Simulation summary

Task: estimate the PBE+D3(BJ) result for a neutral vanadium interstitial in hexagonal MoVS4 in P-6m2 (24-site supercell).
Answer: largest shift of a host atom 0.118 Å

Task: estimate the DFT-LDA result for a neutral N interstitial in triclinic Hf3Zr3C2N2 in P1 (30-site supercell).
Answer: largest shift of a host atom 0.099 Å

Q: What does GGA-PBEsol give for a neutral Co interstitial in fcc Co (27-site supercell)?
A: The largest shift of a host atom is 0.941 Å.

Task: estimate the GGA-PBE result for a neutral In interstitial in wurtzite InP in P63mc (36-site supercell).
Answer: largest shift of a host atom 0.230 Å

Task: estimate the GGA-PBEsol result for neutral C at an interstitial site in C49 HfSi2 (30-site supercell).
Answer: largest shift of a host atom 0.268 Å

Task: estimate the DFT-LDA result for neutral H at an interstitial site in monoclinic TaSbO5 in Pm (28-site supercell).
Answer: largest shift of a host atom 0.133 Å

Q: What does GGA-PBEsol give for neutral F at an interstitial site in monoclinic CoV2O6 in C2/m (27-site supercell)?
A: The largest shift of a host atom is 0.230 Å.

Task: estimate the r²SCAN result for a neutral He interstitial in HfZrCN in R3m (28-atom cell).
Answer: largest shift of a host atom 0.093 Å